Calculated properties

The (11-20) face of PdGaO2 (space group #166) (slab thickness = 5.9 Å) was studied in r²SCAN, where its mean distance to the closest neighbouring atom equals 1.912 Å, its height difference between the highest and lowest nuclei in the film equals 4.541 Å and its minimum interatomic distance equals 1.827 Å.
The (100) surface of Y3Pd (space group Pnma) (10.4 Å film) was studied in GGA-PBEsol, where its mean distance to the closest neighbouring atom equals 2.823 Å, its height difference between the highest and lowest nuclei in the film equals 8.978 Å and its minimum interatomic distance equals 2.722 Å.
The (11-20) surface of Pb5Se2Te3 (space group R-3m) (8.9 Å film) was studied in HSE, where its mean distance to the closest neighbouring atom equals 2.954 Å, its height difference between the highest and lowest nuclei in the film equals 7.252 Å and its minimum interatomic distance equals 2.849 Å.
Within r²SCAN, the (010) face of NbCuSn (space group #62) (slab thickness = 3.9 Å) is found to have a mean distance to the closest neighbouring atom of 2.543 Å, a height difference between the highest and lowest nuclei in the film of 2.615 Å and a minimum interatomic distance of 2.530 Å.